DFT results

LiSc2O3 (Cmmm)
functional: the RPA on formation and cohesion (on r²SCAN's orbitals)
RPA-calculated E_form: -3.19 eV/atom
RPA cohesive energy: 5.97 eV/atom

orthorhombic Al2FeSc (Cmcm)
functional: r²SCAN
mean atomic volume: 16.4 Å^3/atom

orthorhombic MnGeS3 (C2221)
functional: r²SCAN+rVV10
mean atomic volume: 22.5 Å^3/atom

hexagonal In2CoZr6 (P-62m)
functional: r²SCAN
mean atomic volume: 21.6 Å^3/atom